DFT results

PbFCl-type praseodymium oxychloride (P4/nmm), at 300 K; r²SCAN; median group velocity of heat-carrying phonons along the direction of lowest thermal conductivity 1.7 km/s; median lifetime of phonons carrying heat along the worst-conducting direction 9.5 ps
MgSb$_2$Se$_4$ (C2/m), holes in the valence band; r2SCAN with spin–orbit coupling (remark: The undoped crystal's own electrons and holes change the coefficient by 10 μV/K or more up to 10¹⁸ per cm³ at 900 K, and the second set's often at heavier doping and lower temperature too. Those values hang on the gap, and on giving electrons and holes the same relaxation time. r2SCAN usually makes a gap too narrow. HSE06 gives these bands a gap of 1.21 eV); 900 K Seebeck coefficient when doped to 1e+18 carriers per cubic centimeter 534 μV K⁻¹; 900 K Seebeck coefficient when doped to 1e+19 carriers per cubic centimeter 438 μV K⁻¹; 900 K Seebeck coefficient when doped to 1e+20 carriers per cubic centimeter 249 μV K⁻¹; 900 K Seebeck coefficient when doped to 1e+21 carriers per cubic centimeter 112 μV K⁻¹